Simulation summary

Calculations on Cd4ZnS5 (cadmium zinc sulfide) [I-4] with Stillinger-Weber (force field) yield a compression modulus of 63 GPa.

Calculations on CdHg3Zn2S6 (cadmium mercury zinc sulfide) [P3m1] with SevenNet-l3i5 (machine-learned potential) yield a compression modulus of 55 GPa.

Calculations on Au5Zn2Ga2 intermetallic [C2/m] with GGA-PBEsol yield a compression modulus of 103 GPa.

Calculations on Mg2HgZnSeS3 [Cm] with PET-OMat-S (machine-learned potential) yield a compression modulus of 54 GPa.

Calculations on YTaN2 (yttrium tantalum nitride) [R-3m] with GGA-PBEsol yield a compression modulus of 257 GPa.

Calculations on CsLi5Bi2 intermetallic [P3m1] with GGA-PBEsol yield a compression modulus of 16 GPa.

Calculations on W3SeS5 [Cm] with rev-vdW-DF2 yield a compression modulus of 57 GPa.

With GGA-PBEsol, we obtain for Ba2HfS2Se2 [I4/mmm] a compression modulus of 59 GPa.

With rVV10, we obtain for InGa5Te3Se3 [Cm] a compression modulus of 26 GPa.

With r²SCAN, we obtain for Pd5Au3 intermetallic [Cmmm] a compression modulus of 173 GPa.

With PET-MAD-S 1.6+D3(BJ) (machine-learned potential), we obtain for YNbIr2Sb2 [Pmn21] a compression modulus of 130 GPa.

Calculations on Ba3Zr2PbO9 (barium zirconium lead oxide) [P-3m1] with GGA-PBEsol yield a compression modulus of 149 GPa.

Calculations on Sc6N5 (scandium nitride) [C2/m] with GGA-PBEsol yield a compression modulus of 175 GPa.

Calculations on Ge3Si3N8 [P3] with MACE-MPA-0 (machine-learned potential) yield a compression modulus of 186 GPa.

With GGA-PBEsol, we obtain for Ba4Se3Te [I4/mmm] a compression modulus of 38 GPa.

Calculations on Cd2Sn2As3P [Fmm2] with SevenNet-0 (machine-learned potential) yield a compression modulus of 47 GPa.

With GGA-PBEsol, we obtain for RuZn3Cd3 intermetallic [C2/m] a compression modulus of 103 GPa.

With MACE-MPA-0 (machine-learned potential), we obtain for Cu2CdGeSe3S [Cm] a compression modulus of 57 GPa.

Calculations on Sc4Pd2Al [R-3m] with PET-OMat-S (machine-learned potential) yield a compression modulus of 80 GPa.

Calculations on Ca2SnSiO6 [C2/m] with r²SCAN yield a compression modulus of 175 GPa.

With PET-MAD-S 1.6 (machine-learned potential), we obtain for Cd3ZnS3Te [R3m] a compression modulus of 56 GPa.

Calculations on Pt2Ni3Pd3Ge4Si4 [I4mm] with PET-OMat-S (machine-learned potential) yield a compression modulus of 141 GPa.

With GGA-PBEsol, we obtain for Au3In4Sn2 intermetallic [I-4m2] a compression modulus of 73 GPa.

With HSE, we obtain for IrPdNi4Ge4Si2 [I4mm] a compression modulus of 159 GPa.

With GGA-PBEsol, we obtain for Y4RuCu2Zn [R-3m] a compression modulus of 84 GPa.

Calculations on Pd7CuAs2 (palladium copper arsenide) [I4/mmm] with GGA-PBEsol yield a compression modulus of 172 GPa.

Calculations on Zr5FeZn4 intermetallic [P4/mmm] with PET-OMat-S (machine-learned potential) yield a compression modulus of 109 GPa.

Calculations on SrNi4Cu8 intermetallic [I4/mmm] with GGA-PBEsol yield a compression modulus of 135 GPa.

With PET-OMAD-S (machine-learned potential), we obtain for SrCaNCl [R3m] a compression modulus of 55 GPa.

When InN (Fm-3m) is measured, the bulk modulus is 163 GPa (rock-salt, high-pressure phase, zero-pressure value, energy-dispersive XRD). With SevenNet-0 (machine-learned potential), we obtain for rocksalt indium mononitride a compression modulus of 164 GPa.

With GGA-PBEsol, we obtain for Sc3Sb2Te [C2/m] (remark: doubtful: it relaxed to a cell whose proportions differ from the given one's by over 8%) a compression modulus of 71 GPa.

Calculations on CdZn2Te3 (cadmium zinc telluride) [Cmc2_1] with bond-order (force field) yield a compression modulus of 50 GPa.